Calculated properties

A Zn atom (neighbours O at 1.86, 1.91, 1.99 and 2.11 Å; nearest metal In at 2.97 Å; 2.72 Å from the defect) at interstitial H (charge 0; as H on metal; nearest metals Zn at 1.7 Å, Zn at 2.7 Å, Zn at 2.8 Å, Ga at 2.9 Å and Zn at 3.0 Å) in amorphous InGaZnO4 was studied in r2SCAN (remark: a learned potential made the glass; this form is never the stable one in HSE06), where its s-projected atomic spin population (PAW sphere) equals -0.002 electrons, its p component of the local spin magnetization in the PAW sphere equals -0.002 electrons and its d-orbital spin population in the atom's PAW sphere equals 0.002 electrons.